## Y6Bi2Sb3Te (P-1), In dopant on a Sb site (site 1 of 2), 1 in every 9 substituted
r²SCAN results
density of states within about 0.4 eV of the Fermi level: 0.213 states/eV per atom

## γ2-Mn5Al8 (R3m), vanadium dopant on an Al site (next to 9 Al and 3 Mn), 1 in every 16 substituted
PBEsol+DMFT results
largest lasting moment of a d shell in the paramagnet: 2.403 μB
largest instantaneous moment of a d shell: 2.908 μB

## L12 Au3Cu, Hf dopant on an Au site, 16.7% Hf substitution
r²SCAN results
density of states within about 0.4 eV of the Fermi level: 0.517 states/eV per atom

## Fe2Ga3(0001) surface (P-3m1), 9.8 Å thick
PBEsol results
surface energy: 1.84 J/m²

## Co2PtNiCu4(11-20) surface (P3m1), 3.8 Å thick
HISS results
work function: 4.35 eV

## KTlSe2(1 0 1) surface (I4/mcm), 13.2 Å thick
TASK results
ionization potential: 5.06 eV

## Ba3Mg2Zn (P4/mmm), Cd dopant on a Zn site, 1 in every 4 substituted
r²SCAN+D3(BJ)-ATM results
density of states within about 0.4 eV of the Fermi level: 0.872 states/eV per atom

## Li4ZrTiO6 (C2)
vdW-DF-cx results
energy of mixing from Li2TiO3 and Li2ZrO3 in the C2/c structure: 6.201 meV/atom

## Mg4CuIn (C2/c), Li dopant on a Mg site (13-fold site), 1 in every 16 substituted
r²SCAN results
substitution energy: -0.15 eV

## ZrTiCu, thin film exposing the (110) face, t ≈ 9 Å, outermost Cu atoms replaced with Au
HSE06 results
density of states within about 0.2 eV of the Fermi level: 0.493 states/eV per atom
spin polarisation near the Fermi level: 12.32 %
largest spin moment on one atom: 1.186 μB

## Na3VBr6 (C2)
r²SCAN results
largest spin moment on one atom: 1.926 μB

## VFeSb (P63/mmc), neutral V-on-Fe antisite, 36-atom cell
PBEsol+DMFT results
largest lasting moment of a d shell in the paramagnet: 0.913 μB
largest instantaneous moment of a d shell: 2.098 μB